Calculated properties

LAK + Boltzmann transport with a constant mean free path predicts that B4Ir3Sc in P63/m, No. 176 (crystal structure from r2SCAN) (remark: the same calculation in r2SCAN missed its lab check) has an apparent carrier density from the size of the mean Hall coefficient at 295 K of 0.233 ×10²² cm⁻³ and a Hall mobility at 295 K per nm of mean free path of 4.74 cm²/(V s). r2SCAN + Boltzmann transport with a constant mean free path gives AgHf2 in I4/mmm, No. 139 (crystal structure from r2SCAN) (remark: this method missed its lab check) an apparent carrier density from the size of the mean Hall coefficient at 295 K of 1.35 ×10²² cm⁻³ and a Hall mobility at 295 K per nm of mean free path of 2.22 cm²/(V s).